Calculated properties

compound, symmetry, system, functional, remark, result, lab value
Cd6SSe5, "P31m, No. 157", "(10-10) surface, 19.2 Å film", DFT-HSE06, -, calculated smallest direct gap 1.992 eV, -
AgCuAl2S4, "I-42m, No. 121", "(100) surface, 5.3 Å film", DFT-PBEsol, -, ionization potential 5.9 eV, -
Rh3In, "I4/mmm, No. 139", "Ni_Rh (site 2 of 2), 16.7% Ni", WC, doubtful: the smearing may have much effect on the result, net spin moment of the cell 0.000 μB; largest spin moment on one atom 0.000 μB, -
Sc4HfN5, "Immm, No. 71", -, DFT-PBEsol, -, density of states within about 0.4 eV of the Fermi level 0.138 states/eV per atom, -
Ir3Zn, "P-6m2, No. 187", "(11-20) surface, 4.1 Å film", DFT-r2SCAN, -, work function 4.7 eV, -
cubic Mo4GaS8, -, "Se_S (3-fold site), 12.5% Se", BLYP, -, spin polarisation near the Fermi level -9.15 %; net spin moment of the cell 0.814 μB; largest spin moment on one atom 0.176 μB, -
potassium hexachloroniobate(IV), "P-3m1, No. 164", -, DFT-r2SCAN, -, volume 27 Å³ per atom, -
BaNi4Au8, "I4/mmm, No. 139", "neutral B_i, 26-atom cell, from the pure elements", DFT-r2SCAN, -, defect formation energy 0.8 eV, -
LaTaN2O, "Fmm2, No. 42", "As_N (6-fold site), 1 in 16", N12, doubtful: it includes the strain energy of another functional's geometry, substitution energy 3.4 eV, -
AgCuHgGeTe4, I-4, "neutral Te-on-Ge antisite, 32-atom cell, from the pure elements", DFT (LDA), doubtful: it includes the strain energy of another functional's geometry, defect formation energy 0.9 eV, -
Mg2Cd2Zn3S7, "P1, No. 1", "neutral Mg_i, 28-atom cell, from the pure elements", MACE-MPA-0 (machine-learned potential), -, defect formation energy 1.4 eV, -
Ga8PAs7, "Fmm2, No. 42", "neutral As_Ga (site 2 of 4), 32-atom cell", HISS, -, calculated widest gap near the Fermi level 0.658 eV; calculated gap between filled and empty levels 0.658 eV, -
Ca4Sn2S3O5, Pm, -, DFT (LDA), doubtful: it includes the strain energy of another functional's geometry, energy of mixing from Ca2SnO4 and Ca2SnS4 in the Pbam structure 135.1 meV/atom, -
Zn3SeTe2, P63mc, -, HSE12, -, calculated smallest direct gap 1.823 eV, -
Nb7Au, "P4/mmm, No. 123", "neutral V_Au, 32-atom cell", DFT-r2SCAN, -, mean outward shift of the defect site's first shell of neighbours -0.041 Å; largest shift of a host atom 0.096 Å, -
Y2Sc3In3N8, "Cmm2, No. 35", "neutral V_Sc (site 1 of 2), 32-atom cell, from the pure elements", DFT-HSE06, doubtful: it includes the strain energy of another functional's geometry, defect formation energy 9.9 eV, -
chalcopyrite cadmium tin phosphide, -, "Ca_Cd, 1 in 8", HSE12s, -, calculated widest gap near the Fermi level 1.298 eV; calculated gap between filled and empty levels 1.298 eV, undoped CdSnP2 (I-42d): band gap = 1.14 eV
NaLa2TlSeS3, "Pm, No. 6", -, DFT-PBEsol, -, energy of formation -1.6 eV per atom, -
TiCuAg3Al, Amm2, -, RPA@r2SCAN, -, energy of mixing from TiCu4Al and TiAg4Al in the Cmmm structure 33.29 meV/atom, -
Cu2In, "Cmcm, No. 63", "(001) surface, 10.7 Å film", DFT-PBEsol, -, work function 4.6 eV, -
Y6Al2C, "Fm-3m, No. 225", -, N12, -, density of states within about 0.2 eV of the Fermi level 0.690 states/eV per atom, -
In2Al2AsSb3, "Pm, No. 6", "neutral V_In (next to 4 Sb), 32-atom cell, from the pure elements", DFT (LDA), doubtful: it includes the strain energy of another functional's geometry, defect formation energy 2.3 eV, -
Cr8Ru5, -, "(10-11) slab, about 8 Å thick", DFT-r2SCAN, -, work function 4.5 eV, -
Fe2Pt3, "Fdd2, No. 43", "(010) surface, 9.7 Å film", BLYP, "doubtful: the cells may differ in a second way, such as a distortion that only some of them made, so their differences needn't come from the stated change", net moment 1.4 μB per atom, -